Computed values

Task: estimate the r²SCAN result for an O atom (bonded to 1 In, 1 Ga and 2 Zn at 1.90 to 2.23 Å) in amorphous InGaZnO4 (defect-free, quenched sample 3) (remark: such values missed their lab check; a learned potential made the glass; the sign means little, as η is near 1).
Answer: quadrupole coupling C_Q of ¹⁷O 1.94 MHz and field-gradient asymmetry η 0.92